Calculated properties

Ca2GeO4 (P-3m1), temperature: 900 / HSE06 hybrid DFT / maximum directional lattice thermal conductivity κ$_{lat}$ at T = 900 K (BTE with HSE06 force constants): 2.39 W/(m K) / Tr(κ$_{L}$)/3 of the isotope-pure crystal at 900 K from the phonon Boltzmann equation with HSE06: 1.65 W/(m K) / 4ph share of the total scattering rate of heat-carrying phonons at 900 K (HSE06 phonon BTE): 22.1 % / cutoff MFP giving half of the total lattice thermal conductivity at 900 K by the BTE with the HSE06 hybrid functional: 3.4 nm / BTE-calculated a-axis lattice thermal conductivity κ$_{L}$ at T = 900 K at the HSE06 level: 1.27 W/(m K) / bb component of the lattice thermal conductivity tensor at 900 K (BTE with HSE06 force constants): 1.27 W/(m K)
Sc$_{3}$InN$_{2}$ (scandium indium nitride) (P6$_{3}$/mmc), temperature: 900 / HSE06 hybrid DFT (remark: without scattering by electrons; metallic, and in good metals electrons carry most of the heat; the lattice part leaves out scattering by electrons, so may be too high) / maximum directional lattice thermal conductivity κ$_{lat}$ at T = 900 K (BTE with HSE06 force constants): 5.00 W/(m K) / Tr(κ$_{L}$)/3 of the isotope-pure crystal at 900 K from the phonon Boltzmann equation with HSE06: 4.11 W/(m K) / BTE-calculated a-axis lattice thermal conductivity κ$_{L}$ at T = 900 K at the HSE06 level: 5.00 W/(m K) / bb component of the lattice thermal conductivity tensor at 900 K (BTE with HSE06 force constants): 5.00 W/(m K) / phonon thermal conductivity along c at 900 K from Boltzmann transport calculations with the HSE06 hybrid functional: 2.31 W/(m K)